Simulation summary

Within DFT-r2SCAN, a vacant N lattice site in β-Si₃N₄ (N(2c) site on the C3 axis, defect charge +1) (remark: a lower structure may have been missed; this charge state may not be the stable one) is found to have a distance from the vacant site to Si (the 3 nearest Si) of 1.74 Å.